With DFT-HSE06, we obtain for Hf on Al's site next to a vacancy of O in θ-Al2O3 [C2/m] an E_bind (positive means attraction) for Hf_{Al}• + V_{O}× -> (Hf_{Al}-V_{O})• of 0.00 eV, an E_bind (positive means attraction) for Hf_{Al}× + V_{O}× -> (Hf_{Al}-V_{O})× of 1.15 eV and an E_bind (positive means attraction) for Hf_{Al}′ + V_{O}× -> (Hf_{Al}-V_{O})′ of 1.32 eV.
Calculations on the V_{O}–Hᵢ center in rhombohedral LaAlO₃ [#167] with DFT-r2SCAN yield an E_bind (positive means attraction) for V_{O}•• + Hᵢ• -> (V_{O}-Hᵢ)••• of -0.14 eV.
Calculations on the P_{C}–P_{C} center in C [#227] with DFT-HSE06 yield an E_bind (positive means attraction) for Fermi level at the valence band maximum of -2.71 eV and an E_bind (positive means attraction) for Fermi level in the middle of the gap of -2.71 eV.